Q: What does r²SCAN+rVV10 give for TlSrBr2Cl (Cmcm)?
A: The CBM effective mass is 0.58 m₀.

Q: What does r²SCAN+rVV10 give for monoclinic Hg(AsF$_6$)F (P2$_1$/c)?
A: The CBM effective mass is 0.61 m₀.

Task: estimate the r²SCAN+U result for MgFeAlO4 (P4122).
Answer: CBM effective mass 10.00 m₀

Q: What does r2SCAN meta-GGA give for CaMg3O4 (Pmmm)?
A: The CBM effective mass is 0.37 m₀.

Q: What does r2SCAN meta-GGA give for monoclinic Ga$_4$SnS$_7$ (gallium tin sulfide) (Pc)?
A: The CBM effective mass is 0.42 m₀.

Task: estimate the r2SCAN meta-GGA result for TiAg2I6O18 (R-3, no. 148).
Answer: CBM effective mass 2.30 m₀

Task: estimate the r2SCAN meta-GGA result for monoclinic Li$_2$Sn(OH)$_6$ (P2$_1$/c).
Answer: CBM effective mass 0.51 m₀

Q: What does r²SCAN+rVV10 give for orthorhombic Cd$_3$Zn$_2$TeSe$_4$ (Imm2)?
A: The CBM effective mass is 0.11 m₀.

Task: estimate the r2SCAN meta-GGA result for triclinic Pd(PO$_4$)(OH) (P-1).
Answer: CBM effective mass 2.30 m₀

Q: What does r²SCAN+U+rVV10 give for monoclinic Rb$_3$TiCl$_6$ (rubidium titanium chloride) (C2/c)?
A: The CBM effective mass is 20.00 m₀.

Task: estimate the r²SCAN+U+rVV10 result for orthorhombic Rb$_3$Ti$_2$Br$_9$ (rubidium titanium bromide) (Cmc2$_1$).
Answer: CBM effective mass 4.20 m₀

Task: estimate the r²SCAN+rVV10 result for Cs2Ga6Ge3S14 (P-3m1).
Answer: CBM effective mass 0.50 m₀

Q: What does HSE06 hybrid DFT give for monoclinic Cr$_2$TiS$_4$ (chromium titanium sulfide) (C2/m)?
A: The CBM effective mass is 0.86 m₀.

Q: What does r2SCAN meta-GGA give for CuSCN (P63mc)?
A: The CBM effective mass is 0.86 m₀.

Q: What does r2SCAN meta-GGA give for CuMgScSe3 (P21/m)?
A: The CBM effective mass is 0.59 m₀.

Q: What does r²SCAN+rVV10 give for triclinic ZnGa$_2$Te$_2$S$_2$ (P1)?
A: The CBM effective mass is 0.24 m₀.

Q: What does r²SCAN+rVV10 give for tetragonal AgInGeTe$_4$ (I-4)?
A: The CBM effective mass is 0.56 m₀.

Task: estimate the r²SCAN+rVV10 result for Cs2AsS5 (P-1).
Answer: CBM effective mass 1.20 m₀

Q: What does r²SCAN+rVV10 give for trigonal K$_3$As$_2$Br$_9$ (P-3m1)?
A: The CBM effective mass is 0.34 m₀.

Task: estimate the r2SCAN meta-GGA result for Ca3BiRu4O14 (R-3m).
Answer: CBM effective mass 1.40 m₀

Q: What does r2SCAN meta-GGA give for tetragonal Sr$_2$Zn$_3$As$_2$O$_2$ (I4/mmm)?
A: The CBM effective mass is 0.25 m₀.

Task: estimate the r2SCAN meta-GGA result for rhombohedral K$_2$CeTe$_3$O$_{12}$ (R-3m).
Answer: CBM effective mass 1.70 m₀

Q: What does r²SCAN+rVV10 give for orthorhombic NbBr$_2$Cl$_2$ (Immm)?
A: The CBM effective mass is 2.90 m₀.

Task: estimate the HSE06 hybrid DFT result for monoclinic VMo$_2$S$_4$ (vanadium molybdenum sulfide) (C2/m).
Answer: CBM effective mass 0.94 m₀